Simulation summary

Q: What does r2SCAN give for hexagonal Li4Pt9H27 (space group #191)?
A: The formation energy is -0.2 eV/atom.

Task: estimate the r2SCAN+rVV10 result for PdIn2SiSe6 (space group P-1).
Answer: volume 27 Å³/atom

Q: What does r2SCAN+U give for monoclinic Cu5O4 (space group #12)?
A: The volume is 11 Å³/atom.

Q: What does r2SCAN+rVV10 give for orthorhombic CuS2 (space group #62)?
A: The shear modulus is 30 GPa and the Young's modulus is 79 GPa.

Task: estimate the r2SCAN result for the (112) surface of orthorhombic WNiB (space group #62) (no spin).
Answer: work function 5.0 eV

Task: estimate the PBEsol result for tetragonal MoFe3Al6Si2 (space group #129) (remark: the magnetic order is undecided).
Answer: net magnetic moment 0.0 μB/atom

Q: What does r2SCAN give for the (001) surface of orthorhombic ThIrCu (space group #62)?
A: The surface energy is 1.5 J/m2.

Task: estimate the r2SCAN result for monoclinic PdHfO4 (space group #10).
Answer: volume 12 Å³/atom

Task: estimate the r2SCAN result for orthorhombic MgGa2TiO6 (space group #33).
Answer: density 4.93 g/cm³ and cohesive energy 5.57 eV/atom

Task: estimate the r2SCAN result for Ti2MnIr (space group P4/mmm).
Answer: volume 14 Å³/atom

Task: estimate the r2SCAN+rVV10 result for the (10-10) surface of hexagonal Sc4Zr5S9 (space group #187).
Answer: surface energy 1.5 J/m2

Task: estimate the r2SCAN result for monoclinic Sr2Al2O5 (space group #9).
Answer: net magnetic moment 0.0 μB/atom

Task: estimate the r2SCAN result for trigonal MgCr3Te6 (space group #162).
Answer: bulk modulus 50 GPa

Q: What does r2SCAN+rVV10 give for monoclinic Ge3As2Se3 (space group #4)?
A: The net magnetic moment is 0.0 μB/atom.

Task: estimate the r2SCAN result for orthorhombic Cu5AuSn2 (space group #25).
Answer: volume 15 Å³/atom

Q: What does HSE06 give for MnCrBO4 (space group Pnma)?
A: The volume is 9 Å³/atom.

Q: What does r2SCAN give for the (010) surface of orthorhombic Fe5Ir7 (space group #65)?
A: The work function is 4.7 eV.

Q: What does r2SCAN give for triclinic Na4Sn2OsVO12 (space group #2)?
A: The formation energy is -1.8 eV/atom.

Q: What does r2SCAN give for NiCoSeS3 (space group P21)?
A: The shear modulus is 60 GPa and the Young's modulus is 150 GPa.

Task: estimate the HSE06+D3 result for PtIn2Te5 (space group R-3m).
Answer: net magnetic moment 0.0 μB/atom

Task: estimate the r2SCAN+U result for FePtInO5 (space group R3m).
Answer: volume 12 Å³/atom

Q: What does PBEsol give for rhombohedral CrAl3C3 (space group #160)?
A: The formation energy is 0.1 eV/atom.

Task: estimate the r2SCAN+rVV10 result for tetragonal GaGe2As (space group #122).
Answer: formation energy 0.0 eV/atom

Q: What does r2SCAN give for orthorhombic LaMn2N3 (space group #71)?
A: The formation energy is -1.0 eV/atom.